The reaction O-H* + Ru(EtCp)2 → O-Ru(EtCp)* + EtCpH (Ru(EtCp)2 = bis(ethylcyclopentadienyl)ruthenium) at a full inhibitor layer of (3-aminopropyl)triethoxysilane (bound by APTES + H* → SiC7H18NO2* + C2H6O; 1.4 per nm²) on amorphous SiO2 film surface with an areal OH density of 4.1/nm² (1.45 nm² supercell, gas pressure 10 Pa) was studied in transition-state theory on optB88-vdW//r2SCAN+rVV10 (remark: not checked against measurements; an unconfirmed saddle; one patch of a glass that a learned potential made; the slab has a lower form; with estimated vibrations), where its Arrhenius activation energy of the reaction from the adsorbed state (250 °C) equals 2.55 eV, its log10 of the rate constant of the reaction from the adsorbed state in s⁻¹ (250 °C) equals -13.5, its log10 of the reverse rate constant in s⁻¹ (250 °C) equals 6.7 and its log10 of the reaction probability per collision (250 °C) equals -22.0.